First-principles data

DFT-r2SCAN run on Hf₆C₄As (space group Cmcm, #63) finished: (ρλ)_max (worst transport axis) = 99.3 ×10⁻¹⁶ Ω m²
DFT-r2SCAN run on Sc5Mg2Ir2Au (space group P4/mbm) finished: (ρλ)_max (worst transport axis) = 26.6 ×10⁻¹⁶ Ω m²
DFT-r2SCAN run on Pd2Cu3 (space group P4/mmm) finished: (ρλ)_max (worst transport axis) = 12.6 ×10⁻¹⁶ Ω m²
DFT-r2SCAN run on Pt₆Co₅W (space group Cmmm, #65) finished: (ρλ)_max (worst transport axis) = 15.9 ×10⁻¹⁶ Ω m², current spin polarization = 21 %